DFT results

compound	symmetry	system	method	remark	result
molybdenum phosphide	P-6m2, No. 187	-	PBEsol + non-self-consistent spin-orbit coupling on rescaled r2SCAN geometries	not checked against measurements	area-normalized bulk ballistic conductance G_bal/A along [2-1-10] at room temperature 0.627 ×10¹⁵ S/m²
second transition state in the aqueous cleavage of the B-O bond of B(OH)2-OSi(OH)3 (a cluster model of borosilicate glass) by H3PO4	-	3 further explicit waters, etchant at 1 mol/L, associative path; at this point: B-O breaks and H transfer	ωB97M-V/SMD//B3LYP-D4	-	B(central)–O(leaving) Wiberg index 0.58; IAO charge on the central B atom 0.88 e; IAO partial charge of the leaving oxygen atom -0.84 e
clean (110) surface of tungsten	-	C atom (in C4H10Ga; bonded to 3 H and C; C-C 1.53 Å) of reacted GaEt3 (split into C4H10Ga (on W) and C2H5 (on W)), surface coverage 0.88 nm⁻²	r2SCAN ΔSCF on r2SCAN+rVV10 geometries	not checked against measurements; other products may be lower	initial-state part of the C 1s shift (relative to C bonded to 3 H and C in gaseous GaEt3, after adding the adsorbate-free surface's work function) 0.99 eV
the aqueous cleavage of the Si-F bond of SiH3-F by acid hydrolysis with H3O⁺	-	3 further explicit waters, etchant at 1 mol/L, associative path	ωB97M-V/C-PCM//B3LYP-D4	this method missed its lab check; probably too high, as the hydronium must stay beside the bond	Gibbs free energy of the reactant complex relative to the separated reactants at 25 °C 33.6 kJ mol⁻¹; free energy ΔG of the reaction intermediate referenced to infinitely separated reactants (adduct, 25 °C) 56.1 kJ mol⁻¹; ΔG(TS2, Si–F cleavage + H transfer) vs. separated reactants at 25 °C 73.6 kJ mol⁻¹; free energy of the product complex with respect to the isolated reactants at 25 °C 68.2 kJ mol⁻¹
the gas-phase dissociation NiCl2(NH3)⁺ → NiCl2 + NH3⁺	-	-	ωB97M-V//ωB97X-D3(BJ)	not checked against measurements; a ground state's spin is unsure; spin-contaminated	dissociation energy (T = 0 K) 1.42 eV
pristine (100) surface of TiN	-	reaction Mo(NtBu)2(NMe2)2 → Mo(NtBu)2(NMe2)* + NMe2* (Mo(NtBu)2(NMe2)2 = bis(tert-butylimido)bis(dimethylamido)molybdenum) at a full inhibitor layer of acetylacetone (enol) (bound by Hacac → C5H7O2* + ½ H2; 3.4 per nm²), 1.78 nm² supercell	optB88-vdW//r2SCAN+rVV10	not checked against measurements; from a constrained structure, not a true saddle	TS energy relative to separated reactants 3.25 eV; increase in TS energy caused by the inhibitor, relative to the uninhibited surface, each at its best site 5.87 eV
gas-phase dissociative ionization e⁻ + MoCp2(OMe) → MoCp(OMe) + Cp⁺ + 2 e⁻	-	-	PBE0-D3(BJ)//ωB97X-D3(BJ)	not checked against measurements	thermodynamic threshold (T = 0 K) 11.35 eV
amorphous Al2O3 with 7.2 OH per nm²	-	Mo(CO)6 adsorbed on a full inhibitor layer of trichloro(propyl)silane (bound by Si(nPr)Cl3 + H* → SiC3H7Cl2* + HCl; 2.7 per nm²), less one molecule per cell,, 1.11 nm² cell, gas at 10 Pa	transition-state theory on ωB97M-V//r2SCAN+rVV10	not checked against measurements; one patch of a glass that a learned potential made; the slab has a lower form; with estimated vibrations	log10 of the equilibrium fractional coverage by the intact molecule at 250 °C, ignoring reactions -4.7
otherwise Br-covered Si(001)-2×1	-	reaction SiH4(g) → SiH3* + H* (dissociative adsorption) at the two atoms of one dimer (bare Si and bare Si), 2.36 nm² cell	transition-state theory on HSE06-D3(BJ)//r2SCAN+rVV10 with a CCSD(T) cluster correction	r2SCAN+rVV10 missed its lab check on barriers	log10 of the rate in s⁻¹ per unoccupied site for gas-phase reactant at 1 Torr crossing the barrier at 400 °C 3.5; log10 of the rate in s⁻¹ per unoccupied site for gas-phase reactant at 1 Torr crossing the barrier at 600 °C 3.3; log10 of the rate in s⁻¹ per unoccupied site for gas-phase reactant at 1 Torr crossing the barrier at 800 °C 3.3; log10 of the rate in s⁻¹ per unoccupied site for gas-phase reactant at 1 Torr crossing the barrier at 1000 °C 3.3; log10 of the rate coefficient in s⁻¹ for crossing the barrier out of the adsorbed state at 400 °C 9.8; log10 of the rate coefficient in s⁻¹ for crossing the barrier out of the adsorbed state at 600 °C 10.4
Σ13 (431)[-111] symmetric tilt grain boundary in fluorite CoSi2	-	-	r2SCAN + Landauer transport	this method missed its lab check on pure metals' clean boundaries	Sharvin-corrected specific resistance 2.07 fΩ m²; average electron reflection coefficient 62.5 %; Landauer conductance per unit cross-sectional area 0.3016 ×10¹⁵ S/m²
gaseous TiCp2(OH)2	-	-	PBE0-D3(BJ)	-	molecular dipole moment 1.36 D; E(HOMO) -6.46 eV; theoretical frontier orbital energy gap 5.48 eV; zero-point correction 519.2 kJ mol⁻¹; standard molar entropy S°_m(298 K) 448 J/(mol K); harmonic frequency of the strongest IR band 826 cm⁻¹
one In interstitial in carbon-doped oxide (SiCOH) with a methyl-to-Si ratio of 1/3	-	charge state q = +2, lowest-energy site per supercell, averaged over supercells	r2SCAN	the glass is a bond-switching model	Bader effective charge of In, positive for electron loss 1.47 e; total magnetic moment 1 μ_B
(110)-oriented MgF2 surface	-	reaction Mg* + 2 F* + NH3(g) → Mg vacancy + MgF2(NH3)(g) at a top Mg atom (originally bonded to 5 F), 1.58 nm² surface cell	RPBE//r2SCAN+rVV10	not checked against measurements	overall ΔE per removed atom 3.33 eV
gas-phase reaction Al(dmap)(CH3)2 → Al(CH3N(CH3)CHCH(CH3)O)(CH3) + CH4	-	dmap: 1-dimethylamino-2-propoxide	ωB97M(2)//PBE0-D3(BJ)	the same calculation in ωB97M-V missed its lab check on main-group barriers	single-step activation enthalpy at 298 K 265.7 kJ mol⁻¹
Co(CH2CHCH2)(CO)3 on the (0001) surface of cobalt	-	-	rev-vdW-DF2	-	d_C–H of the adsorbed species 1.14 Å; d_max(C-O) within the adsorbate 1.23 Å
non-crystalline InGaZnO4 carrying 6.9 OH per nm² of surface	-	surface Ga atom (bonded to 5 O; 4.3 Å below the adsorbate-free surface's top heavy atom) beside intact adsorbed SiF4, surface coverage 0.86 nm⁻²	r2SCAN ΔSCF on r2SCAN+rVV10 geometries	its lab check passed, but had no case like this; one small patch, and a learned potential made the glass; the surface is metastable, as it has a lower form; its calibration, in a metal, may not carry over; a bond of the surface opens	EB(Ga 2p3/2) (adsorbate-free surface E_vac = 0, calibrated to one experimental line) 1121.94 eV